DFT results

Task: estimate the r²SCAN+rVV10 result for tetragonal GeMgSb<sub>2</sub> (I-42d, tetragonal).
Answer: average volume of magnesium atoms by Bader partitioning 8.2 Å^3, average volume of germanium atoms by Bader partitioning 24.5 Å^3 and average volume of antimony atoms by Bader partitioning 45.7 Å^3